Calculated properties

LAK on r2SCAN geometries predicts that an In atom (neighbours O at 2.16, 2.16, 2.24 and 2.32 Å; nearest metal Zn at 3.29 Å; 1.96 Å from the defect) with the most spin in its sphere at an O vacancy (charge +1; the missing O was bonded to 1 In, 1 Ga and 1 Zn; nearest metals In at 2.0 Å, Zn at 2.0 Å, Ga at 2.6 Å, Ga at 3.2 Å and In at 3.8 Å) in amorphous InGaZnO4 (cooled at 3 K/ps) (remark: not checked against measurements; a learned potential made the glass; it may ionize in a larger cell; the isotropic part lacks core polarization; this form is never the stable one in HSE06) has an A_iso(¹¹⁵In) of 5217 MHz, a ¹¹⁵In hyperfine interaction along the principal axis of weakest coupling of 5137 MHz, a middle eigenvalue of the In-115 hyperfine matrix (ordered by magnitude) of 5138 MHz and a largest-magnitude principal value of the ¹¹⁵In hyperfine tensor of 5376 MHz.
r2SCAN meta-GGA predicts that an In atom (neighbours O at 2.10, 2.15, 2.20, 2.21, 2.21 and 2.31 Å; nearest metal Ga at 2.88 Å; 4.53 Å from the defect) at an O vacancy (charge +1; the missing O was bonded to 2 In and 1 Ga; nearest metals Ga at 1.6 Å, In at 2.5 Å, In at 2.6 Å, Zn at 2.9 Å and Ga at 2.9 Å) in amorphous In-Ga-Zn oxide (In:Ga:Zn = 2:3:1) (remark: not checked against measurements; a learned potential made the glass; this method's Ga and In couplings were 30 to 70% too small in two measured radicals; the isotropic part lacks core polarization; this form is never the stable one in HSE06) has an A_iso(¹¹⁵In) of 83.8 MHz, a ¹¹⁵In hyperfine interaction along the principal axis of weakest coupling of 82.0 MHz, a middle eigenvalue of the In-115 hyperfine matrix (ordered by magnitude) of 82.3 MHz and a largest-magnitude principal value of the ¹¹⁵In hyperfine tensor of 86.9 MHz.
r2SCAN meta-GGA predicts that an In atom (neighbours O at 2.05, 2.12, 2.22 and 2.34 Å; nearest metal In at 3.24 Å; 3.77 Å from the defect) with the most spin in its sphere at an O vacancy holding one H (charge 0; as H on metal; the missing O was bonded to 3 In and 1 Zn; nearest metals Zn at 2.1 Å, In at 2.1 Å, In at 2.2 Å, In at 2.4 Å and In at 3.4 Å) in amorphous ternary oxide containing indium and zinc in a mole ratio of 5 to 1 (remark: not checked against measurements; a learned potential made the glass; it may ionize in a larger cell; this method's Ga and In couplings were 30 to 70% too small in two measured radicals; the isotropic part lacks core polarization; this form is never the stable one in HSE06) has an A_iso(¹¹⁵In) of 4160 MHz, a ¹¹⁵In hyperfine interaction along the principal axis of weakest coupling of 4070 MHz, a middle eigenvalue of the In-115 hyperfine matrix (ordered by magnitude) of 4075 MHz and a largest-magnitude principal value of the ¹¹⁵In hyperfine tensor of 4335 MHz.
HSE06 on r2SCAN geometries predicts that an In atom (neighbours O at 2.07, 2.07, 2.13, 2.20 and 2.31 Å; nearest metal Ga at 3.21 Å; 3.05 Å from the defect) at interstitial H (charge 0; as H on metal; nearest metals Zn at 1.7 Å, Zn at 1.8 Å, Ga at 2.9 Å, In at 3.0 Å and Zn at 3.1 Å) in amorphous indium gallium zinc oxide with an atomic ratio of In:Ga:Zn = 5:1:6 (remark: a learned potential made the glass; the structure isn't a minimum in HSE06; this method's Ga and In couplings were 30 to 70% too small in two measured radicals; the isotropic part lacks core polarization; this form is never the stable one in HSE06) has an A_iso(¹¹⁵In) of -52.3 MHz, a ¹¹⁵In hyperfine interaction along the principal axis of weakest coupling of -50.7 MHz, a middle eigenvalue of the In-115 hyperfine matrix (ordered by magnitude) of -52.4 MHz and a largest-magnitude principal value of the ¹¹⁵In hyperfine tensor of -53.8 MHz.